Simulation summary

Calculations on the Sn_In defect in Y3InO (space group Pm-3m) (1 in 8) with SevenNet-0 (machine-learned potential) yield a substitution energy E_sub of -0.52 eV.
With DFT (PBEsol), we obtain for CaYPTe (space group R3m) a volume of 26.3 Å³ per atom.
Calculations on Au3ZnSn3 (space group R-3) with OFR2 yield a DOS within ~0.4 eV of E_F of 0.386 states/eV per atom.
Calculations on RhPt8 (space group I4/mmm) with HISS yield a calculated energy band gap of 0.00 eV.
Calculations on ZrSe (space group I41md) with hybrid DFT (HSE06) yield an energy at which optical absorption first reaches 10 per micrometre of 0.212 eV, an optical reflectance for 589 nm light of 48.26 %, a n(589 nm) of 3.235, a n(193 nm) of 2.571 and a 193 nm extinction coefficient of 2.200.
With DFT (r2SCAN), we obtain for the Sn_In defect in Ag5In (space group R3m) (1 in 4) a substitution energy E_sub of 0.38 eV.
Calculations on Ba3Au3Ag2 (1 1 0) (space group Cmcm) (8.8 Å film) with DFT (r2SCAN) yield a mean distance to the closest neighbouring atom of 2.964 angstrom, an extent of the slab's atomic coordinates along the surface normal of 7.023 angstrom and a min. internuclear distance of 2.783 angstrom.
With mBEEF, we obtain for the Br_Se defect in SnSe (tin monoselenide) (space group I4/mmm) (1 in 18) (remark: doubtful: it includes the strain energy of another functional's geometry) a substitution energy E_sub of 0.12 eV.
Calculations on RuCuAl3 (1 1 0) (space group I4mm) (8.8 Å film) with DFT (PBEsol) yield an E_vac − E_F of 4.52 eV.
With MEAM (force field), we obtain for Fe4Al3 (space group I4/mmm) a single-crystal elastic constant C11 of 132.3 GPa, a single-crystal elastic constant C12 of 155.1 GPa, a single-crystal elastic constant C13 of 99.71 GPa, a single-crystal elastic constant C33 of 172.2 GPa and a single-crystal elastic constant C44 of 66.79 GPa.
Calculations on the neutral Ti_W defect in TiW2NbSe8 (space group P-6m2) (36-atom cell) with optB88-vdW yield a DOS within ~0.4 eV of E_F of 0.497 states/eV per atom.
With DFT (r2SCAN), we obtain for the neutral Va_Ba defect in Ba3MgLa3Se8 (space group R-3m) (30-atom cell) an average outward relaxation of the first-neighbor shell around the defect of 0.088 angstrom and a maximum atomic displacement in the host lattice of 0.162 angstrom.
Calculations on the neutral Al_Y defect in B2 YAl (32-atom cell, Al-rich) with hybrid DFT (HSE06) (remark: doubtful: it includes the strain energy of another functional's geometry) yield a defect formation enthalpy ΔH_f of 0.22 eV.
Calculations on W2RuIr4Cu (11-20) (space group P3m1) (6.8 Å film) with r2SCAN+SOC yield an E_vac − E_F of 4.59 eV.
Calculations on the Fe_In defect (3-fold site) in In3Se4 (space group R-3m) (1 in 12) with r2SCAN+rVV10 yield a max. atomic spin moment m_s of 3.534 μB.
With DFT (PBEsol), we obtain for Ag2HgGeTe4 (space group I-4) an E_form of -0.07 eV/atom.
Calculations on the neutral O_i defect in Hf2GaBi3 (space group P-4m2) (24-atom cell) with HSEsol yield a DOS within ~0.4 eV of E_F of 0.361 states/eV per atom.
With DFT-LDA, we obtain for WCoPt (1 1 0) (space group Imm2) (10.9 Å film) (remark: doubtful: it includes the strain energy of another functional's geometry) a surface energy of 2.74 J m⁻².
Calculations on ZnSi2O5 (space group Cmcm) with MACE-MPA-0+D3(BJ) (machine-learned potential) yield an E_form of -2.43 eV/atom.
Calculations on the (110) surface of LaCu2F6 (space group C2/m) (3.7 Å film) with DFT (r2SCAN) yield a calculated energy band gap of 0.17 eV.
Calculations on the Al_Ni defect in cubic perovskite potassium nickel trifluoride (1 in 6) with DFT (r2SCAN) yield a lattice parameter a of 4.002 angstrom, a ⟨d⟩ from the doped site to its 6 NNs of 1.816 angstrom and a ΔV_atom/V_atom of 0.634 %.
Calculations on diamond cubic silicon (3 1 1) (space group Fd-3m) (6.6 Å film, hydrogen-capped) with DFT (PBEsol) yield a surface energy referenced to the bulk and molecular H2 of 0.376 J m⁻².
Calculations on the Be_Ni defect in NiAl2O4 (nickel aluminum oxide) (space group I41/amd) (1 in 4) with DFT (r2SCAN) (remark: doubtful: the run may have ended in a false, metastable or unconverged electronic or spin state) yield a DOS within ~0.4 eV of E_F of 0.038 states/eV per atom.
With PET-OMat-S (machine-learned potential), we obtain for CsFeGaF6 (space group P312) a G_H of 12.76 GPa, an E_VRH of 33.80 GPa, a single-crystal elastic constant C11 of 63.13 GPa, a single-crystal elastic constant C12 of 36.27 GPa, a single-crystal elastic constant C13 of 17.01 GPa and a single-crystal elastic constant C33 of 38.74 GPa.